Within ωB97M-V/SMD//B3LYP-D4, aqueous-phase Si–H scission by NH2O⁻ in the Si(SiH3)F2-H cluster model of Si (microsolvated by 3 extra waters, 1 mol/L etchant, associative route) (remark: this method missed its lab check) is found to have an electronic energy ΔE of the product complex referenced to the free reactants of -188.2 kJ/mol.

the aqueous cleavage of the Si-Si bond of SiH2(SiH3)-SiH3 (a cluster model of silicon) by HF2⁻ (2 further explicit waters, etchant at 1 mol/L, associative path) was studied in ωB97M-V/SMD//B3LYP-D4 (remark: this method missed its lab check), where its electronic energy ΔE of the product complex referenced to the free reactants equals -113.5 kJ/mol.

the aqueous cleavage of the Si-N bond of Si(OH)2F-NHSiH3 (a cluster model of silicon nitride) by HF2⁻ with NH4⁺ (3 further explicit waters, etchant at 1 mol/L, its parts already together, associative path) was studied in ωB97M-V/SMD//B3LYP-D4 (remark: this method missed its lab check), where its electronic energy ΔE of the product complex referenced to the free reactants equals -112.6 kJ/mol.

Within ωB97M-V/SMD//B3LYP-D4, the aqueous-phase reaction of HF2⁻ and NH4⁺ with the silicon cluster model SiH2F-SiH3 that breaks the Si–Si bond (3 extra explicit H2O, [preassociated etchant] = 1 M, associative mechanism) (remark: this method missed its lab check) is found to have an electronic energy ΔE of the product complex referenced to the free reactants of -173.8 kJ/mol.

Within ωB97M-V/SMD//B3LYP-D4, water-induced Si–O bond rupture facilitated by aqueous H3PO4 in the organosilicate low-k model compound Si(CH3)(OH)2-OSiH3 (microsolvated by 3 extra waters, 1 mol/L etchant, associative route) (remark: this method missed its lab check; a structure keeps a stray imaginary mode) is found to have an electronic energy ΔE of the product complex referenced to the free reactants of -30.8 kJ/mol.

Within ωB97M-V/SMD//B3LYP-D4, H2F3⁻-mediated Si–N bond breaking in the Si(NH2)(OH)2-NHSiH3 cluster model of silicon nitride in water (microsolvated by 3 extra waters, 1 mol/L etchant, associative route) (remark: this method missed its lab check) is found to have an electronic energy ΔE of the product complex referenced to the free reactants of -159.6 kJ/mol.

the aqueous oxidation of the Si-Si bond of Si(OH)3-SiH2PH2 (a cluster model of phosphorus-doped silicon) by H2O2 (3 additional explicit water molecules, 1 M etchant, stepwise oxidation) was studied in ωB97M-V/SMD//B3LYP-D4 (remark: this method missed its lab check), where its electronic energy ΔE of the product complex referenced to the free reactants equals -599.1 kJ/mol.

Within ωB97M-V/SMD//B3LYP-D4, the aqueous cleavage of the Si-O bond of Si(OH)3-OH by HF2⁻ (4 further explicit waters, etchant at 1 mol/L, associative path) (remark: this method missed its lab check) is found to have an electronic energy ΔE of the product complex referenced to the free reactants of -73.8 kJ/mol.

aqueous In-As scission with H3PO4 as the etching species (InCl2(H2O)-AsH2 cluster for InAs) (3 extra explicit H2O, [etchant] = 1 M, incoming ligand coordinates to the metal first) was studied in ωB97M-V/SMD//B3LYP-D4 (remark: this method missed its lab check; includes the metal's uptake of water; the metal may hold too few waters), where its electronic energy ΔE of the product complex referenced to the free reactants equals -63.2 kJ/mol.

Within ωB97M-V/SMD//B3LYP-D4, HF-induced Zr–O bond scission in ZrF3-OSi(OH)3 (a cluster representing zirconium silicate) in water (3 extra explicit H2O, [etchant] = 1 M, incoming ligand coordinates to the metal first) (remark: this method missed its lab check; includes the metal's uptake of water; the metal may hold too few waters; forms with a further bridge, which can be much lower, were left out) is found to have an electronic energy ΔE of the product complex referenced to the free reactants of -148.0 kJ/mol.

Within ωB97M-V/SMD//B3LYP-D4, the NH3-aided breaking of the Si-Si bond by H2O under aqueous conditions in silicon modeled as the cluster Si(SiH3)2F-SiH3 (microsolvated by 3 extra waters, 1 mol/L etchant, associative route) (remark: this method missed its lab check) is found to have an electronic energy ΔE of the product complex referenced to the free reactants of -131.6 kJ/mol.

Within ωB97M-V/SMD//B3LYP-D4, the aqueous cleavage of the Si-O bond of Si(OH)3-OB(OH)3⁻ (a cluster model of borosilicate glass) by HF2⁻ with NH4⁺ (3 further explicit waters, etchant at 1 mol/L, its parts already together, associative path) (remark: this method missed its lab check) is found to have an electronic energy ΔE of the product complex referenced to the free reactants of -76.0 kJ/mol.

Within ωB97M-V/SMD//B3LYP-D4, the aqueous cleavage of the Si-Si bond of Si(OH)3-Si(SiH3)(GeH3)2 (a cluster model of SiGe) by F⁻ (3 further explicit waters, etchant at 1 mol/L, associative path) (remark: this method missed its lab check) is found to have an electronic energy ΔE of the product complex referenced to the free reactants of -139.2 kJ/mol.